{"formula": "reaction Ru(hfac)2(CO)2* → Ru(CF3C(O)CC(CF3)O)(hfac)(CO)2* + H* on Ru(0001) precovered with 15.7 Zn per nm²", "case": "1.59 nm² cell, hfac: hexafluoroacetylacetonate", "xc": "rev-vdW-DF2", "remark": "the barrier may be too high, as the path starts above the reactants' lowest state", "length of the breaking C-H bond in the transition state [Å]": 2.14, "ν‡ (magnitude of the imaginary frequency, fixed slab) [1/cm]": 586, "net Bader charge of the adsorbate at the transition state [e]": -1.60, "zero-point energy correction to the forward activation energy [eV]": -0.30}
{"formula": "reaction Pt(Cp)* + O* → Pt(cyclo[CCHCHCHCH])* + OH* on Pt(111)", "xc": "rev-vdW-DF2", "length of the breaking C-H bond in the transition state [Å]": 1.33, "transition-state H–O distance for the bond being formed [Å]": 1.31, "ν‡ (magnitude of the imaginary frequency, fixed slab) [1/cm]": 1312, "net Bader charge of the adsorbate at the transition state [e]": -0.45, "zero-point energy correction to the forward activation energy [eV]": -0.17}
{"formula": "H-transfer step from adsorbed CH2CF2 to the Ir(100) surface, CH2CF2* → CHCF2* + H*", "xc": "rev-vdW-DF2", "length of the breaking C-H bond in the transition state [Å]": 1.53, "ν‡ (magnitude of the imaginary frequency, fixed slab) [1/cm]": 789, "net Bader charge of the adsorbate at the transition state [e]": -0.40, "zero-point energy correction to the forward activation energy [eV]": -0.15}
{"formula": "the reaction Ni(C2H5)Cl* → Ni(C2H4)Cl* + H* on Al-terminated NiAl(100)", "xc": "rev-vdW-DF2", "remark": "the barrier may be too low, as DFT didn't follow the whole path", "length of the breaking C-H bond in the transition state [Å]": 1.62, "ν‡ (magnitude of the imaginary frequency, fixed slab) [1/cm]": 816, "net Bader charge of the adsorbate at the transition state [e]": -2.21, "zero-point energy correction to the forward activation energy [eV]": -0.09}
{"formula": "reaction Mo((CH3)3CN)2(N(CH3)2)2* → Mo(CH3C(CH2)(CH3)N)((CH3)3CN)(N(CH3)2)2* + H* on Si-terminated tetragonal MoSi2(112) precovered with 3.6 I per nm²", "case": "cell cross-section 1.65 nm^2", "xc": "rev-vdW-DF2", "remark": "the barrier may be too high, as the path starts above the reactants' lowest state", "length of the breaking C-H bond in the transition state [Å]": 1.70, "ν‡ (magnitude of the imaginary frequency, fixed slab) [1/cm]": 887, "net Bader charge of the adsorbate at the transition state [e]": -0.86, "zero-point energy correction to the forward activation energy [eV]": -0.22}
{"formula": "the reaction CH3NC* → CH2NC* + H* on Ni-terminated δ-Ni2Si(100) (axes b < a < c) precovered with 15.3 Si per nm²", "case": "1.05 nm² cell", "xc": "rev-vdW-DF2", "remark": "the barrier may be too high, as the path starts above the reactants' lowest state; the surface itself rearranges", "length of the breaking C-H bond in the transition state [Å]": 1.47, "ν‡ (magnitude of the imaginary frequency, fixed slab) [1/cm]": 1083, "net Bader charge of the adsorbate at the transition state [e]": -1.85, "zero-point energy correction to the forward activation energy [eV]": -0.21}
{"formula": "*CH3C + *O → *CH2C + *OH on Rh(100)", "xc": "rev-vdW-DF2", "length of the breaking C-H bond in the transition state [Å]": 1.43, "transition-state H–O distance for the bond being formed [Å]": 1.41, "ν‡ (magnitude of the imaginary frequency, fixed slab) [1/cm]": 1553, "net Bader charge of the adsorbate at the transition state [e]": -0.99, "zero-point energy correction to the forward activation energy [eV]": -0.14}
{"formula": "the reaction Mo(CH2CHCH2)Cp(CO)2* + O* → Mo(cyclo[CCHCHCHCH])(CH2CHCH2)(CO)2* + OH* on Mo(110) precovered with 4.6 O per nm²", "case": "1.75 nm² cell", "xc": "rev-vdW-DF2", "remark": "the barrier may be too high, as the path starts above the reactants' lowest state", "length of the breaking C-H bond in the transition state [Å]": 1.45, "transition-state H–O distance for the bond being formed [Å]": 1.20, "ν‡ (magnitude of the imaginary frequency, fixed slab) [1/cm]": 1262, "net Bader charge of the adsorbate at the transition state [e]": -3.79, "zero-point energy correction to the forward activation energy [eV]": -0.17}
{"formula": "the reaction Pt(CH3)3(Cp)* → Pt(cyclo[CCHCHCHCH])(CH3)3* + H* on Si-terminated PtSi(011) (axes b < a < c) precovered with 5.7 Cl per nm²", "case": "1.58 nm² cell", "xc": "rev-vdW-DF2", "remark": "the surface itself rearranges; the layer rearranges into a higher form than its reference, and a lower one may exist", "length of the breaking C-H bond in the transition state [Å]": 1.44, "ν‡ (magnitude of the imaginary frequency, fixed slab) [1/cm]": 628, "net Bader charge of the adsorbate at the transition state [e]": -0.23, "zero-point energy correction to the forward activation energy [eV]": -0.15}
{"formula": "reaction Ni(CH2CHCH2)(Cp)* → Ni(cyclo[CCHCHCHCH])(CH2CHCH2)* + H* on Ni/Si-terminated NiSi(010) (axes b < a < c)", "xc": "rev-vdW-DF2", "remark": "the barrier may be far too high, as the path may not begin at the reactant's lowest pose", "length of the breaking C-H bond in the transition state [Å]": 1.55, "ν‡ (magnitude of the imaginary frequency, fixed slab) [1/cm]": 868, "net Bader charge of the adsorbate at the transition state [e]": -0.93, "zero-point energy correction to the forward activation energy [eV]": -0.13}
{"formula": "the reaction CH3N(C)CHCH(O)N(CH2)CH3* → CH3N(C)CHCH(O)N(CH)CH3* + H* on Co(0001)", "xc": "rev-vdW-DF2", "length of the breaking C-H bond in the transition state [Å]": 1.70, "ν‡ (magnitude of the imaginary frequency, fixed slab) [1/cm]": 838, "net Bader charge of the adsorbate at the transition state [e]": -1.44, "zero-point energy correction to the forward activation energy [eV]": -0.17}
{"formula": "N(CH3)2* dissociation into CH3NCH2* and H* on Si-terminated NbSi2(10-12) with 5.9 preadsorbed N atoms per nm²", "case": "cell cross-section 1.53 nm^2", "xc": "rev-vdW-DF2", "remark": "the layer has a lower arrangement that the search missed; the surface itself rearranges; the barrier may be too low, as DFT didn't follow the whole path", "length of the breaking C-H bond in the transition state [Å]": 1.76, "ν‡ (magnitude of the imaginary frequency, fixed slab) [1/cm]": 247, "net Bader charge of the adsorbate at the transition state [e]": -0.81, "zero-point energy correction to the forward activation energy [eV]": -0.17}
{"formula": "surface decomposition of CH3N(CH3)CH2CH2NCH3* to CH3N(CH3)CH2CHNCH3* + H* on the Al termination of Ni2Al3(10-11)", "xc": "rev-vdW-DF2", "length of the breaking C-H bond in the transition state [Å]": 2.32, "ν‡ (magnitude of the imaginary frequency, fixed slab) [1/cm]": 481, "net Bader charge of the adsorbate at the transition state [e]": -1.43, "zero-point energy correction to the forward activation energy [eV]": -0.22}
{"formula": "the reaction CH3CCH* → CH3CC* + H* on Al/Cu-terminated θ-CuAl2(101)", "xc": "rev-vdW-DF2", "length of the breaking C-H bond in the transition state [Å]": 1.82, "ν‡ (magnitude of the imaginary frequency, fixed slab) [1/cm]": 691, "net Bader charge of the adsorbate at the transition state [e]": -1.77, "zero-point energy correction to the forward activation energy [eV]": -0.19}
{"formula": "the reaction CH3CCHC* → CH2CCHC* + H* on Al/Ru-terminated RuAl(110)", "xc": "rev-vdW-DF2", "length of the breaking C-H bond in the transition state [Å]": 1.59, "ν‡ (magnitude of the imaginary frequency, fixed slab) [1/cm]": 850, "net Bader charge of the adsorbate at the transition state [e]": -1.34, "zero-point energy correction to the forward activation energy [eV]": -0.14}
{"formula": "the reaction Co(iPr-dad)2* → Co(CH3CH(CH3)NCHCNCH(CH3)CH3)(iPr-dad)* + H* on Si-terminated CoSi2(111) precovered with 2.0 N(CH3)2 per nm²", "case": "1.49 nm² cell, iPr-dad: 1,4-diisopropyl-1,4-diazabutadiene", "xc": "rev-vdW-DF2", "remark": "the barrier may be too high, as the path starts above the reactants' lowest state", "length of the breaking C-H bond in the transition state [Å]": 1.34, "ν‡ (magnitude of the imaginary frequency, fixed slab) [1/cm]": 536, "net Bader charge of the adsorbate at the transition state [e]": -0.46, "zero-point energy correction to the forward activation energy [eV]": -0.16}
{"formula": "dissociation of adsorbed cyclo[CH2CH2CH2CH2CH2] into adsorbed cyclo[CH2CH2CH2CH2CH] and adsorbed H on the Si/Ti-terminated C54-TiSi2(131) slab (axis convention a < b < c)", "xc": "rev-vdW-DF2", "length of the breaking C-H bond in the transition state [Å]": 1.82, "ν‡ (magnitude of the imaginary frequency, fixed slab) [1/cm]": 153, "net Bader charge of the adsorbate at the transition state [e]": -0.71, "zero-point energy correction to the forward activation energy [eV]": -0.18}
{"formula": "the reaction CH2NH2* → CHNH2* + H* on Al/Cu-terminated η2-CuAl(001) (axes b < c < a)", "xc": "rev-vdW-DF2", "remark": "a much lower path may exist", "length of the breaking C-H bond in the transition state [Å]": 1.95, "ν‡ (magnitude of the imaginary frequency, fixed slab) [1/cm]": 394, "net Bader charge of the adsorbate at the transition state [e]": -0.85, "zero-point energy correction to the forward activation energy [eV]": -0.19}